Formula & Symmetry & Case & Functional & Remark & Result \\
\hline
In-doped ZnTe (F-43m, 2.8×10²⁰ cm⁻³, 1.56% of Zn sites substituted) & - & regular array of uncharged dopant atoms, r2SCAN+rVV10-optimized cell of the undoped host, spin-orbit effects omitted & TASK on r2SCAN geometries & not checked against measurements & calculated average energy of the spin-majority In s gap state, referenced to the valence-band maximum 1.97 eV; calculated bottom of the majority-spin indium s level in the gap above the valence band edge 1.79 eV; calculated upper edge of the majority-spin indium s level in the band gap above the valence-band maximum 2.02 eV; electron filling of the spin-majority In s-derived gap level 100 %; In weight of the majority-spin In s gap level 28 % \\
β-N$_{4}$Si$_{3}$ & P6$_{3}$/m, #176 & Rh$_{\mathrm{Si}}$ defect, charge -1, spin 1, about C1 symmetry, nucleus: Si with 4 N at 1.66 to 1.75 Å, 3.11 Å from the atom with the most spin & r2SCAN on HSE06 geometries & - & Voronoi spin population of the atom 0.015 electrons \\
reaction Mo(CH2CHCH2)Cp(CO)2* → Mo(CH2CHCH)Cp(CO)2* + H* on Mo(110) precovered with 4.6 O per nm² & - & 1.75 nm² of surface per periodic cell & RPBE//rev-vdW-DF2 & - & reaction barrier measured from the adsorbed reactant 0.55 eV; ΔΔE_TS (covered − clean, each vs. gas phase) 0.26 eV \\
baddeleyite-type HfO$_{2}$ & - & Y$_{\mathrm{Hf}}$-F$_{\mathrm{O}}$ complex, charge -1, spin 1/2, on the O site with 3 Hf at a mean 2.08 Å, about C1 symmetry, nucleus: Y with 6 O at 2.15 to 2.33 Å and 1 F at 2.24 Å, part of the defect, 4.22 Å from the atom with the most spin & PBEsol on HSE06 geometries & - & Voronoi spin population of the atom 0.001 electrons \\
glassy La$_{2}$Si$_{2}$O$_{7}$ & - & one Ar atom & rev-vdW-DF2 on r2SCAN+rVV10 geometries & not checked against measurements; a learned potential made the glass & insertion energy at the most favorable site (from the gas phase, negative when bound, median across 5 cells) 0.45 eV \\
reaction in which H$_{2}$O$_{2}$ in water oxidizes the silicon–germanium bond of the SiGe model cluster SiH$_{2}$(GeH$_{3}$)-GeH$_{3}$ & - & explicit solvation by 2 extra waters, 1 molar etchant, oxidation in more than one elementary step & LC-ωPBE-D3(BJ)/SMD//B3LYP-D4 & this method missed its lab check; the change with temperature is unreliable; ωB97M-V's barriers for Ge and SiGe are far above those from measured etch rates & common logarithm of the transition-state theory (TST) rate per bond per second in 1 molar etchant at 80 °C -10.6 \\
reaction Mo(C6H6)2(g) + 2/3 Si3H8(g) → MoSi2(s) + C6H6(g) + 3 C2H2(g) + 8/3 H2(g) & - & - & CCSD(T) with measured sublimation enthalpies and rev-vdW-DF2's formation energy of the solid & - & ΔH(298 K) of reaction 2.45 eV \\
alpha-Al$_{2}$O$_{3}$ & - & Mg$_{\mathrm{Al}}$-C$_{\mathrm{O}}$ complex, charge -1, spin 1, about C1 symmetry, nucleus: C with 3 Al at 1.90 to 2.07 Å and 1 Mg at 2.20 Å, part of the defect and with the most spin & DD-PBE0 on HSE06 geometries & - & isotropic ¹³C hyperfine coupling constant 21.9 MHz; dipolar ¹³C hyperfine coupling constant T (A∥ = a$_{iso}$ + 2T) -35.7 MHz; Voronoi spin population of the atom 1.490 electrons \\
interstitial oxygen near the interface between amorphous Al$_{2}$O$_{3}$ and the underlying amorphous SiO$_{2}$ & - & d = 0.9 Å from interface 2 into a-Al$_{2}$O$_{3}$, bonding: 4 Al (q = +2), 4 Al (q = -2) & HSE06 & one site in one model; the defect moves or rebonds away from this site & total spin magnetisation in charge state +1 1 μB; d$_{min}$ of the O atom (bond to Al, q = +1) 1.759 Å; IAO-based partial atomic charge on O at total charge +1 -0.86 e; Hirshfeld spin moment of the O atom carrying the most spin, charge state +1 0.55 μB \\
reaction Hf(HN(CH3)2)(NH2)(Cp)* → Hf(NH2)(Cp)* + HN(CH3)2* on Hf/N-terminated HfN(100) & - & - & optB88-vdW//rev-vdW-DF2 & this method puts whole depositions too far uphill & ΔE$_{r}$ (each adsorbed species calculated separately) -0.79 eV \\
EtOH adsorbed on amorphous Ta2O5 with 4.7 OH per nm² & - & undissociated, 0.79 molecules/nm² & r2SCAN+rVV10 & not checked against measurements; one small patch, and a learned potential made the glass; the surface is metastable, as it has a lower form & adsorbate binding energy E$_{b}$ (more negative = stronger binding) -1.04 eV \\
amorphous mixed oxide of indium, gallium and zinc in the atomic proportions 2:1:2 & - & O atom (bonded to 2 In, 1 Ga and 1 Zn; 2.88 Å from the defect) at interstitial H (charge +1; as a hydroxyl; nearest metals In at 2.5 Å, In at 2.5 Å, In at 2.7 Å, Zn at 3.0 Å and In at 3.3 Å) & LAK on r2SCAN geometries & such values missed their lab check; a learned potential made the glass & C_Q(¹⁷O) -2.59 MHz \\
an extra W atom in amorphous GeSe & - & mean over cells' lowest sites & DD-PBE0 on r2SCAN geometries & not checked against measurements; a learned potential made the glass; inside a band & charge-state transition level (4+/3+) referenced to the VBM -0.03 eV \\
the reaction SiCH3* → CH3* + Si* on Si-terminated NiSi2(111) precovered with 5.2 CH3 per nm² & - & 1.15 nm² cell & r2SCAN+rVV10//rev-vdW-DF2 & not checked against measurements & ΔE$_{r}$ (each adsorbed species calculated separately) -0.13 eV \\
aqueous [AsO$_{3}$(C$_{2}$H$_{4}$NO$_{2}$)]²⁻ ion & - & distorted tetrahedral, singlet, ligand bound by 1 amine N; ligand, in any protonation state: glycinate & ωB97M-V/SMD//B3LYP-D4 with no outer waters & - & IAO charge on As 2.02 e; IAO charge of glycinate -0.62 e; average net charge per oxo ligand from IAO population analysis -1.13 e; IAO partial charge of the most positively charged hydrogen atom 0.362 e \\
amorphous In-Ga-Zn oxide (In:Ga:Zn = 2:1:3) & - & In atom (neighbours O at 2.11, 2.11, 2.13, 2.17, 2.20 and 2.31 Å; nearest metal Zn at 2.95 Å), defect-free, quenched sample 4 & r2SCAN ΔSCF & not checked against measurements; a learned potential made the glass & E$_{B}$(In 3d) − ⟨E$_{B}$(In 3d, defect-free film)⟩ -0.70 eV \\
wurtzite OZn & P6$_{3}$mc, #186 & Na$_{\mathrm{Zn}}$-Li$_{\mathrm{Zn}}$ complex, charge -1, spin 1/2, about C1 symmetry, nucleus: Zn with 4 O at 1.95 to 1.99 Å, 4.7 Å from the atom with the most spin & DD-PBE0 on HSE06 geometries & the isotropic part lacks core polarization & isotropic hyperfine coupling constant of ⁶⁷Zn -2.25 MHz; axial hyperfine parameter b(⁶⁷Zn) (where A∥ = a + 2b) 0.85 MHz \\
4H-CSi & - & P$_{\mathrm{Si}}$-Be$_{\mathrm{Si}}$ complex, lowest-energy structure taken separately for each charge & HSE06 & not checked against measurements & relaxation volume in charge state -1 with the Fermi level at the valence band maximum -3.7 Å³; relaxation volume of the defect with charge -1, electron chemical potential at the CBM -4.0 Å³; strain derivative of the defect formation energy, dE_f/dε, for biaxial tension in the (001) plane, q = -1, E$_{F}$ at the VBM 131 meV/%; minimum ∂E$_{form}$/∂ε over orientations, uniaxial tension along [100] with lateral relaxation, charge state -1, Fermi level at E$_{v}$ 48 meV/%; max. dE_f/dε over orientations (uniaxial stress ∥ [100], tensile ε > 0, q = -1, E$_{F}$ = E$_{VBM}$) 54 meV/% \\
cubic AlOs & Pm-3m, #221 & free-standing (100) slab, 0.75 nm thick,, 5 atomic layers thick, Al-terminated top and bottom, current in the [010] direction at 300 K & PBEsol on rescaled r2SCAN geometries & not checked against measurements & width-normalized ballistic conductance at ΔE$_{F}$ = -0.2 eV 7.55 G₀/nm; width-normalized ballistic conductance at ΔE$_{F}$ = -0.1 eV 6.28 G₀/nm; width-normalized ballistic conductance at ΔE$_{F}$ = +0.1 eV 5.16 G₀/nm; width-normalized ballistic conductance at ΔE$_{F}$ = +0.2 eV 4.57 G₀/nm \\
wurtzite AlN & P63mc & Y on Al's site next to a vacancy of N, in its lowest form at each charge & r2SCAN & not checked against measurements & P$_{min}$ (q = +1, E$_{F}$ at VBM), lowest principal value of the elastic dipole tensor P$_{ij}$ (P > 0 for expansion) 8.5 eV; middle of the three eigenvalues of the elastic dipole P, charge state q = +1, Fermi level pinned at the VBM, P > 0 for expansion 12.0 eV; elastic dipole tensor, max. principal value (q = +1, E$_{F}$ at VBM, > 0 for expansion) 16.0 eV \\
gas-phase reaction CpMo(CO)2(CH2CHCH2) + BCl$_{3}$ → CpMo(CO)2Cl + BCl$_{2}$CH$_{2}$CHCH$_{2}$ & - & - & PW6B95-D3(BJ)//ωB97X-D3(BJ) & not checked against measurements & H(TS) − ΣH(isolated starting reactants) at 298 K for step 2 of 2 on the singlet path 36.5 kJ mol⁻¹ \\
the aqueous oxidation of the Ge-Se bond of GeH2(OH)-SeGeH3 (a cluster model of GeSe) by Br2 & - & 3 further explicit waters, etchant at 1 mol/L, multistep oxidation & ωB97M-V/SMD//B3LYP-D4 & this method missed its lab check; no saddle was found, so a constrained structure stands in for it & Gibbs energy of the second transition state relative to the separated reactants (Ge-O forms, Ge-Se breaks and Br-Br breaks, 25 °C) 6.5 kJ/mol \\
NH-terminated TiN(111) (1 ML of NH on the sites of the next N layer) & - & surface N atom (bonded to 3 Ti, and to Ti of the adsorbate; level with the adsorbate-free surface's top heavy atom) beside the adsorbed product of the step N-Ti(NEtMe)3* + NH3 → N-Ti(NH2)(NEtMe)2* + HNEtMe (earlier: Ti(NEtMe)4 binds at N-H and loses NEtMe as HNEtMe), θ = 1.08 nm⁻² & r2SCAN ΔSCF on r2SCAN+rVV10 geometries & its lab check passed, but had no case like this; an idealized termination; the product may have lower forms & N 1s BE (vs. E$_{F}$, one-point calibration to experiment) 395.92 eV; binding energy offset of the nitrogen 1s photoemission peak from the substrate's own peak -1.29 eV; ΔBE_initial(N 1s) vs. substrate peak -1.25 eV; final-state term of ΔE$_{B}$(N 1s) relative to the substrate peak -0.04 eV \\
CH$_{2}$C(O)CC(CH)O(ads) → CH$_{2}$C(O)CCO(ads) + CH(ads) on O-covered Ir(211), initial O coverage 3.7 atoms nm⁻² & - & 1.09 nm² of surface per periodic cell & r2SCAN+rVV10//rev-vdW-DF2 & the same calculation in rev-vdW-DF2 missed its lab check on clean surfaces' barriers & reaction barrier measured from the adsorbed reactant 1.60 eV; E$_{a}$ of the reverse step, with the products adsorbed apart as the reference 1.45 eV; ΔΔE_TS (covered − clean, each vs. gas phase) 1.39 eV \\
bare GaN(10-10) & - & etch step *NH2 + *NH → *N + NH3(g) (NH3 forming from NH2 and a neighbouring NH; once the site has reacted with 3 HBr), 0.99 nm² cell & HSE06-D3(BJ)//r2SCAN+rVV10 & not checked against measurements; the initial surface may have a lower form & kinetic barrier 3.36 eV; backward activation energy E$_{a}$,b (adsorbed products as reference) 0.63 eV \\
the reaction CHCHCC* → C2H2* + C2* on Al-terminated Ni2Al3(10-11) & - & - & optB88-vdW//rev-vdW-DF2 & the same calculation in rev-vdW-DF2 missed its lab check & reaction barrier measured from the adsorbed reactant 1.19 eV \\
Ga adatom on free-standing 1T-phase PtSe$_{2}$ monolayer with a single Pt monovacancy & - & - & r2SCAN+rVV10 & not checked against measurements; a trap on the path costs more to leave; from below, a trap on the path costs more to leave; leaving the opening costs more & ΔE‡ for downward passage through the sheet, relative to the landing site on the upper face 0.03 eV; crossing barrier from the lower face to the upper face, with the landed adatom as initial state 1.49 eV \\
bare rutile TiO2(110) & - & Cl atom (in Cl3Si; bonded to Si; Cl-Si 2.05 Å; one of 2 alike) of the adsorbed product of the step Si2Cl6 → SiCl3* + SiCl3* (SiCl3 = trichlorosilyl), coverage 0.87 per nm² & HSE06 ΔSCF on r2SCAN+rVV10 geometries & its lab check passed, but had no case like this; the product may have lower forms & BE(Cl 2p3/2) relative to E$_{vac}$ of the surface prior to adsorption (single-line experimental calibration) 204.43 eV \\
C on O's site with added H near the interface of amorphous SiO2 on amorphous InGaZnO4 (model 2) & - & 3.4 Å into the amorphous InGaZnO4 from interface 2 & HSE06 & one site in one model; a metastable level; the glass itself may hold the carrier; includes a wider rearrangement of the stack; this method missed its lab check & trap energy E$_{T}$ − E$_{V}$ for the +3/+2 transition, with respect to the a-InGaZnO$_{4}$ valence band 2.48 eV; trap energy E$_{T}$ − E$_{V}$ for the +2/+1 transition, with respect to the a-InGaZnO$_{4}$ valence band 2.04 eV \\
exchange reaction SiBr$_{4}$(g) + Al(C$_{2}$H$_{5}$)$_{3}$(g) → SiBr$_{3}$CH$_{2}$CH$_{3}$(g) + Al(C$_{2}$H$_{5}$)$_{2}$Br(g) & - & - & ωB97X-D3(BJ) & - & length of the new silicon–carbon bond in the first reaction product 1.85 Å; Mayer bond order of the first product's new silicon–carbon bond 1.14; q_Si (Hirshfeld, product 1) 0.30 e; r_Al–Br (new bond in product 2) 2.27 Å; Al-Br Mayer BO (bond formed, product 2) 1.12; q$_{Hirshfeld}$(Al) in product 2 0.54 e \\
single-layer WS$_{2}$ & - & one impact of a neutral 15 eV Ar atom, θ = 0°, impact point 0.1 Å from the topmost atom, S, trajectory 0.10 Å from top-level S and 1.73 Å from W lying 1.6 Å beneath the top, T = 0 K, at the instant of maximum force on the projectile & r2SCAN molecular dynamics & one trajectory, not a mean & force on the incident particle 17.8 eV/Å; distance from the impinging particle to its closest sulfur neighbor 1.80 Å; projectile depth below the topmost host atom (negative if above) -1.56 Å; instantaneous projectile kinetic energy 4.69 eV \\
monoclinic ZrO2 & P21/c & Sc on Zr's site, charge 0, spin 1/2, about C1 symmetry, nucleus: Zr with 7 O at 2.04 to 2.24 Å, 2.17 Å from the atom with the most spin & r2SCAN on HSE06 geometries & a lower, rearranged state exists; the isotropic part lacks core polarization; in a test radical the isotropic part was over 25% off the all-electron value & anisotropic component (A∥ − A$_{iso}$)/2 of the ⁹¹Zr hyperfine tensor 0.52 MHz \\